We ran r2SCAN+rVV10 on Sn3S13 (space group P21/m) and found that its density is 3.26 g/cm³, its energy above competing phases is 23 meV/atom and its cohesive energy is 3.42 eV/atom.